We ran r2SCAN meta-GGA on substitutional As next to a F interstitial in Ge (at the measured lattice, charge 0, atom: F with 4 Ge at 2.02 to 2.52 Å, part of the defect) and found that its ground-state Bader charge of F is -0.83 e. We ran r2SCAN meta-GGA on F migration by the interstitial mechanism in Ir (space group Fm-3m) (at the highest saddle for diffusion in three dimensions, F next to 6 Ir) and found that its Bader charge on F is -0.67 e and its volume of the F atom's Bader basin is 6.5 Å³. We ran r2SCAN on r2SCAN+rVV10 geometries on an F atom (bonded to C; one of 6 alike) of intact adsorbed hexafluorobutadiene on Ru(0001), with a quarter layer of O in hcp hollows (2×2) (coverage 0.99 per nm²) (remark: at best metastable, as a reacted form is lower; a bond of the surface opens) and found that its Bader charge on F in the ground state is -0.67 e, its Bader atomic charge q(F) in the core-hole final state, hole charge counted is 0.02 e, its number of electrons gained by the adsorbate on core-hole formation from Bader analysis, which overestimates the charge transfer is 0.63 and its initial-state ΔBE(F 1s) range across like atoms (max − min) is 0.59 eV. We ran r2SCAN on r2SCAN+rVV10 geometries on an F atom (bonded to Hf) of intact adsorbed HfF4 on bare W(110) (coverage 0.88 per nm²) and found that its Bader charge on F in the ground state is -0.69 e, its Bader atomic charge q(F) in the core-hole final state, hole charge counted is 0.02 e and its number of electrons gained by the adsorbate on core-hole formation from Bader analysis, which overestimates the charge transfer is 0.73. We ran r2SCAN on r2SCAN+rVV10 geometries on an F atom (bonded to Cl; one of 2 alike) of intact adsorbed ClF3 on amorphous HfO₂ surface with OH at an areal density of 6.7 nm⁻² (coverage = 0.84/nm2) (remark: one small patch, and a learned potential made the glass; at best metastable, as a reacted form is lower; less sure, as electrons probably drifted into a level that the hole pulls down) and found that its Bader atomic charge q(F) in the core-hole final state, hole charge counted is 0.08 e and its number of electrons gained by the adsorbate on core-hole formation from Bader analysis, which overestimates the charge transfer is 0.46. When an F atom (bonded to B; one of 3 alike) of intact adsorbed BF3 on (0001)-oriented β-Si₃N₄ with surface concentrations of 6.0 × 10¹⁴ NH₂/cm² and 6.0 × 10¹⁴ NH/cm² (coverage = 0.67/nm2) is calculated with r2SCAN on r2SCAN+rVV10 geometries, the Bader charge on F in the ground state is -0.86 e, the Bader atomic charge q(F) in the core-hole final state, hole charge counted is -0.02 e, the number of electrons gained by the adsorbate on core-hole formation from Bader analysis, which overestimates the charge transfer is 0.11 and the initial-state ΔBE(F 1s) range across like atoms (max − min) is 0.25 eV. We ran r2SCAN on r2SCAN+rVV10 geometries on an F atom (bonded to Ti of the surface; one of 2 alike) of reacted F2 (split into 2 × F (on Ti)) on TiN(111), with a full layer of O in the places of the next N, and H on one O in three (coverage 1.08 per nm²) (remark: an idealized termination; other products may be lower) and found that its Bader charge on F in the ground state is -0.66 e, its Bader atomic charge q(F) in the core-hole final state, hole charge counted is 0.02 e, its number of electrons gained by the adsorbate on core-hole formation from Bader analysis, which overestimates the charge transfer is 0.36 and its initial-state ΔBE(F 1s) range across like atoms (max − min) is 0.10 eV. When an F atom (in C2F4; bonded to C; one of 4 alike) of reacted C2F4 (turned into C2HF4O (with OH from the slab, on Si)) on α-cristobalite SiO2(101) with 4.9 single silanols per nm² (coverage 0.61 per nm²) is calculated with r2SCAN on r2SCAN+rVV10 geometries (remark: other products may be lower), the Bader charge on F in the ground state is -0.65 e, the Bader atomic charge q(F) in the core-hole final state, hole charge counted is 0.07 e, the number of electrons gained by the adsorbate on core-hole formation from Bader analysis, which overestimates the charge transfer is 0.21 and the initial-state ΔBE(F 1s) range across like atoms (max − min) is 0.33 eV. We ran r2SCAN on r2SCAN+rVV10 geometries on an F atom (in a molecule with no bond to the surface; bonded to C; one of 6 alike) of intact adsorbed hexafluoroacetylacetone (enol) on hydroxylated α-Al2O3(0001), with 15.3 bridging OH per nm² (coverage 0.73 per nm²) (remark: at best metastable, as a reacted form is lower) and found that its Bader charge on F in the ground state is -0.65 e and its initial-state ΔBE(F 1s) range across like atoms (max − min) is 0.30 eV. We ran r2SCAN on r2SCAN+rVV10 geometries on an F atom (bonded to Si of the surface; F-surface Si 1.58 Å; one of 2 alike) of reacted NF3 (split into N (on Si) and 3 × F (on Si)) on bare Si(100) in the p(2×2) buckled-dimer reconstruction (coverage = 0.85/nm2) (remark: other products may be lower) and found that its Bader charge on F in the ground state is -0.84 e, its Bader atomic charge q(F) in the core-hole final state, hole charge counted is -0.03 e, its number of electrons gained by the adsorbate on core-hole formation from Bader analysis, which overestimates the charge transfer is 0.19 and its initial-state ΔBE(F 1s) range across like atoms (max − min) is 0.20 eV. When an F atom (no bond to the surface; accepting 3 H bonds from N) of reacted hexafluorobutadiene (split into C4HF5 (with H from the slab, on N) and F (with no bond to the surface)) on AlN(0001), with NH2 on three in four of the top Al atoms and NH3 on the rest (coverage 1.00 per nm²) is calculated with r2SCAN on r2SCAN+rVV10 geometries (remark: the slab has an unscreened polarization field; other products may be lower), the Bader charge on F in the ground state is -0.80 e, the Bader atomic charge q(F) in the core-hole final state, hole charge counted is -0.01 e and the number of electrons gained by the adsorbate on core-hole formation from Bader analysis, which overestimates the charge transfer is 0.18. We ran r2SCAN on r2SCAN+rVV10 geometries on an F atom (in F3S; bonded to S; F-S 1.55 Å; one of 2 alike) of reacted SF6 (split into F3S (on O) and 3 × F (on Mo)) on O-covered Mo(110) (0.50 ML, threefold sites, 2×1) (coverage = 0.89/nm2) (remark: other products may be lower) and found that its Bader charge on F in the ground state is -0.66 e, its Bader atomic charge q(F) in the core-hole final state, hole charge counted is 0.00 e, its number of electrons gained by the adsorbate on core-hole formation from Bader analysis, which overestimates the charge transfer is 0.81 and its initial-state ΔBE(F 1s) range across like atoms (max − min) is 0.05 eV.